Simulation summary

compound  space group  system  functional  remark  minimum stable charge q_min [e]
diamond-cubic Ge  Fd-3m  Rh on Ge's site  HSE06  a further charge may be stable; this method missed its lab check  -1
rutile O2Ti  #136  O-site Si (Si_O)  r²SCAN with HSE06 band edges  a further charge may be stable  2
zirconium oxide ZrO2  #137  interstitial Si atom (Si_i)  HSE06  a further charge may be stable; a lower state may be missing; the guest may have taken a host atom's site; this method missed its lab check  0.00
HfZrO4  P21  Cu on Hf's site, an ordered alloy  r²SCAN with HSE06 band edges  a further charge may be stable; this method missed its lab check  -3